First-principles data

1. CaPd2Sc2 (P4/mbm), (100) face, d_slab = 7.8 Å: r²SCAN+SOC workfunction 3.53 eV
2. AuCaCuGe2 (I-4m2), (100) face, d_slab = 4.2 Å: DFT-HSE06 workfunction 3.69 eV
3. Pd2Sc3 (P4/mbm), (100) face, d_slab = 10.9 Å: HSE12 workfunction 3.49 eV
4. HfTaSSe3 (Pm), sheet, 1 layer: HSE06+D3(BJ) workfunction 5.00 eV
5. Mg5MnPt6 (Immm), (001) face, d_slab = 18.7 Å: DFT-HSE06 workfunction 3.99 eV
6. Nb8Ir (I4/mmm), (100) surface, 4.8 Å film: DFT-r2SCAN workfunction 3.73 eV
7. HISeZr (R3m), isolated sheet, 3L: DFT (LDA) (remark: doubtful) workfunction 3.04 eV
8. Hf5Rh4Ru, slab model of the (110) surface, ~9 Å thick, outermost Rh replaced by Ni: DFT-HSE06 workfunction 3.81 eV